DFT results

* tin monosulfide in Pmn2_1: rev-vdW-DF2 ρ_calc 5.056 g/cm^3, avg. NN distance rNN 2.781 Å, a 4.112 Å, unit cell dimension b 5.846 Å, unit-cell edge length c 4.121 Å, avg. NN distance at the S site (3 neighbors) 2.838 Å [experimental value: SnS (herzenbergite, Pnma): density = 5.197 g/cm³ (calculated from X-ray cell)]
* BaAl2PbO6 in P4/mmm: PBEsol ρ_calc 7.333 g/cm^3, avg. NN distance rNN 2.049 Å, a 3.859 Å, unit-cell edge length c 7.518 Å, avg. NN distance at the Pb site (12 neighbors) 2.642 Å
* KLaZr2O6 in Pmm2: LDA ρ_calc 5.529 g/cm^3, avg. NN distance rNN 2.166 Å, a 4.060 Å, unit cell dimension b 8.249 Å, unit-cell edge length c 4.093 Å, avg. NN distance at the Zr site (6 neighbors) 2.063 Å
* GaSbSeTe2 in Imm2: PBE ρ_calc 6.227 g/cm^3, avg. NN distance rNN 2.964 Å, a 4.284 Å, unit cell dimension b 6.028 Å, unit-cell edge length c 21.71 Å, avg. NN distance at the Ga site (6 neighbors) 2.996 Å